Calculated properties

compound & symmetry & system & theory & remark & result & observed \\
\hline
Fe$_{2}$Mn(10-10) surface & P-3m1, No. 164 & thickness t = 6.8 Å & PBEsol & - & mean density of states in a window of roughly ±0.2 eV centred on E$_{F}$ 1.246 states/eV per atom; spin polarisation near the Fermi level 28.38 %; maximum local spin moment 3.038 Bohr magnetons & - \\
rock-salt InN & Fm-3m & (001) surface, 7.1 Å film & PBE & doubtful & mean density of states in a window of roughly ±0.2 eV centred on E$_{F}$ 0.145 states/eV per atom & - \\
CrWSn$_{2}$S$_{8}$ & Pmm2, No. 25 & two-dimensional (2D) nanosheet, 1-layer slab & r2SCAN & - & mean density of states in a window of roughly ±0.2 eV centred on E$_{F}$ 0.392 states/eV per atom & - \\
ordered NbAs$_{0.5}$P$_{0.5}$(0 1 0) surface & Imm2, No. 44 & thickness t = 11.9 Å & r²SCAN+D3(BJ)-ATM & - & mean density of states in a window of roughly ±0.2 eV centred on E$_{F}$ 0.475 states/eV per atom & - \\
titanium monosilicide (TiSi) & Cmmm, No. 65 & (0 1 0) slab, thickness t = 6.2 Å & PBEsol & - & mean density of states in a window of roughly ±0.2 eV centred on E$_{F}$ 0.780 states/eV per atom & - \\
tetrataenite (FeNi) & - & (1 1 0) slab, thickness t = 8.7 Å & r2SCAN & - & mean density of states in a window of roughly ±0.2 eV centred on E$_{F}$ 0.737 states/eV per atom; spin polarisation near the Fermi level -60.69 %; maximum local spin moment 3.122 Bohr magnetons & - \\
HfNi3 & P63/mmc & (0001) surface, 6.4 Å film & RPBE & doubtful & mean density of states in a window of roughly ±0.2 eV centred on E$_{F}$ 0.811 states/eV per atom & - \\
Si$_{2}$CGe & R3m, No. 160 & - & LDA & - & mean density of states in a window of roughly ±0.2 eV centred on E$_{F}$ 0.197 states/eV per atom; Fermi-surface average of v$_{F}$ 7.823 10⁵ m/s & - \\
SnPbSe$_{2}$Te & R3m, No. 160 & - & LDA & - & mean density of states in a window of roughly ±0.2 eV centred on E$_{F}$ 0.414 states/eV per atom & - \\
VTaC$_{2}$ & P4/mmm, No. 123 & - & r2SCAN & - & mean density of states in a window of roughly ±0.2 eV centred on E$_{F}$ 0.474 states/eV per atom; Fermi-surface average of v$_{F}$ 5.518 10⁵ m/s & - \\
NbMo & Cmmm & (010) surface, 18.4 Å film & AM05 & - & mean density of states in a window of roughly ±0.2 eV centred on E$_{F}$ 0.789 states/eV per atom & - \\
rock-salt LuSe & Fm-3m & - & PBE & - & mean density of states in a window of roughly ±0.2 eV centred on E$_{F}$ 0.484 states/eV per atom; Fermi-surface average of v$_{F}$ 8.464 10⁵ m/s & - \\
orthorhombic NiGe & Pnma & (001) surface, 5.7 Å film & PBEsol & - & mean density of states in a window of roughly ±0.2 eV centred on E$_{F}$ 0.556 states/eV per atom & - \\
Ni2GeSi & Pmn21 & (100) surface, 8.5 Å film & PBE & - & mean density of states in a window of roughly ±0.2 eV centred on E$_{F}$ 0.482 states/eV per atom & - \\
TiGeSi(1 1 0) surface & F222, No. 22 & thickness t = 6.4 Å & PBE & - & mean density of states in a window of roughly ±0.2 eV centred on E$_{F}$ 0.481 states/eV per atom & - \\
TiW & Cmmm & (010) surface, 6.8 Å film & optB88-vdW & - & mean density of states in a window of roughly ±0.2 eV centred on E$_{F}$ 1.618 states/eV per atom & - \\
C11b NbSi2 & I4/mmm & (001) surface, 8.2 Å film & LDA & - & mean density of states in a window of roughly ±0.2 eV centred on E$_{F}$ 0.372 states/eV per atom & - \\
Ta & Im-3m & (110) surface, 11.6 Å film & RPBE & - & mean density of states in a window of roughly ±0.2 eV centred on E$_{F}$ 1.304 states/eV per atom & - \\
ordered W$_{0.5}$Mo$_{0.5}$GeSi & - & (100)-oriented slab, thickness ≈ 8 Å, indices referred to the ordered cell, Hf substituted for the outermost Ge & PBEsol & - & mean density of states in a window of roughly ±0.2 eV centred on E$_{F}$ 0.675 states/eV per atom & - \\
1T-CrTe2 & P-3m1 & sheet, 1 layer & vdW-DF-C09 & - & mean density of states in a window of roughly ±0.2 eV centred on E$_{F}$ 0.613 states/eV per atom; spin polarisation near the Fermi level 68.68 %; maximum local spin moment 2.652 Bohr magnetons & - \\
NbTaHfC$_{3}$(1 1 0) surface & I4mm, No. 107 & thickness t = 9.0 Å & r2SCAN & - & mean density of states in a window of roughly ±0.2 eV centred on E$_{F}$ 0.228 states/eV per atom & - \\
AuMg$_{5}$ & R32, No. 155 & - & PBE & - & mean density of states in a window of roughly ±0.2 eV centred on E$_{F}$ 0.309 states/eV per atom & - \\
AlCu$_{2}$Ti(1 1 0) surface & P4mm, No. 99 & thickness t = 10.3 Å & r2SCAN & - & mean density of states in a window of roughly ±0.2 eV centred on E$_{F}$ 0.682 states/eV per atom & - \\
dimanganese antimonide (Mn$_{2}$Sb) & P4/nmm, No. 129 & - & PBEsol & not the ground state & mean density of states in a window of roughly ±0.2 eV centred on E$_{F}$ 0.933 states/eV per atom; spin polarisation near the Fermi level -6.90 %; maximum local spin moment 2.859 Bohr magnetons & ordered moment 2.13 μB (Cu2Sb type, for Mn, Mn I site) \\
B2 RuAl(1 1 0) surface & Pm-3m, No. 221 & thickness t = 6.4 Å & RPBE & - & mean density of states in a window of roughly ±0.2 eV centred on E$_{F}$ 0.928 states/eV per atom & - \\
ordered TaAs$_{0.5}$P$_{0.5}$(11-20) surface & P-6m2, No. 187 & thickness t = 10.0 Å & PBE & - & mean density of states in a window of roughly ±0.2 eV centred on E$_{F}$ 0.549 states/eV per atom & - \\
BiSnCuAu(11-20) surface & P3m1, No. 156 & thickness t = 4.4 Å & PBE & - & mean density of states in a window of roughly ±0.2 eV centred on E$_{F}$ 0.356 states/eV per atom & - \\
Ni4As3Bi & Imm2 & (100) surface, 3.7 Å film & PBEsol & - & mean density of states in a window of roughly ±0.2 eV centred on E$_{F}$ 0.511 states/eV per atom & - \\
rocksalt indium(III) phosphide(0 0 1) surface & - & thickness t = 5.5 Å & LDA & - & mean density of states in a window of roughly ±0.2 eV centred on E$_{F}$ 0.682 states/eV per atom & - \\
SnIn & C2/m, No. 12 & - & PBE & - & mean density of states in a window of roughly ±0.2 eV centred on E$_{F}$ 0.458 states/eV per atom; Fermi-surface average of v$_{F}$ 13.22 10⁵ m/s & - \\
nickel monosilicide (NiSi) & Pmmn, No. 59 & (0 1 0) slab, thickness t = 4.9 Å & LDA & - & mean density of states in a window of roughly ±0.2 eV centred on E$_{F}$ 0.541 states/eV per atom & - \\
L12 FeNi$_{3}$ & - & - & LDA & - & mean density of states in a window of roughly ±0.2 eV centred on E$_{F}$ 0.810 states/eV per atom; Fermi-surface average of v$_{F}$ 2.976 10⁵ m/s; spin polarisation near the Fermi level -59.91 %; maximum local spin moment 2.792 Bohr magnetons & ordered moment 2.97 μB (Cu3Au type (L1_2), for Fe, 298 K, neutron diffraction and magnetization) \\